First-principles data

rev-vdW-DF2//r2SCAN+rVV10 gives the reaction O(surface) + 2 HBr(g) → 2 Br(surface) + H2O(g) on HfO2 (amorphous, initially bare) after 2-for-1 substitution of Br for O at 2.5 O sites per square nanometer (A = 1.20 nm² per surface cell) (remark: not checked against measurements; a rebuilt layer, which a real surface needn't reach; one patch of a glass that a learned potential made) a coverage-averaged reaction energy, 0 → this coverage of -1.72 eV and a mean reaction energy between 0.8 nm⁻² and this coverage of -1.33 eV.
r2SCAN+rVV10 predicts that the reaction HF(g) → F(surface) + 1/2 H2(g) on diamond(100)(2×1) + 11.9 F/nm², adsorbed on the bare symmetric-dimer surface (A = 1.01 nm² per surface cell) (remark: this method missed its lab check on metals; r2SCAN+rVV10's magnetism here may be an artefact) has a coverage-averaged reaction energy, 0 → this coverage of -1.06 eV.
r2SCAN+rVV10 gives the reaction O(surface) + Cl2(g) → 2 Cl(surface) + 1/2 O2(g) on initially bare wurtzite ZnO(10-10) after substituting 2 Cl for each of 1.5 O per nm² (A = 1.34 nm² per surface cell) (remark: not checked against measurements) a coverage-averaged reaction energy, 0 → this coverage of -1.94 eV.
r2SCAN+rVV10 gives the reaction HF(g) → HF(surface, split or whole) on OH-terminated amorphous InGaZnO4 (restructured, HF uptake of 3.4 molecules nm⁻²) (A = 1.16 nm² per surface cell) (remark: not checked against measurements; a rebuilt layer, which a real surface needn't reach; one patch of a glass that a learned potential made) a coverage-averaged reaction energy, 0 → this coverage of -1.48 eV and a mean reaction energy between 1.7 nm⁻² and this coverage of -1.39 eV.